Calculated properties

* BaMgTeSe [P63mc]: HSEsol total magnetic moment per atom 0.00 μB/atom
* Pb2Bi2O4Te [C2/m]: r2SCAN+rVV10 total magnetic moment per atom 0.00 μB/atom